compound; case; theory; remark; work function Φ of the uncoated substrate [eV]
bare Mo(110); ordered monolayer of the carboxylic acid C12H25NO2 (R-COOH → RCOO* + ½ H2, R = 11-aminoundecyl), 3.58 molecules per nm², 1 per cell; BEEF-vdW on rev-vdW-DF2 geometries; not checked against measurements; 4.79